InGaZnO4 in the amorphous phase, O atom (bonded to 4 Zn at 1.89 to 2.00 Å), defect-free, melt-quenched sample 1
functional: LAK on r2SCAN geometries
remark: such values missed their lab check; a learned potential made the glass
¹⁷O quadrupole coupling C_Q (eQV_zz/h): -2.30 MHz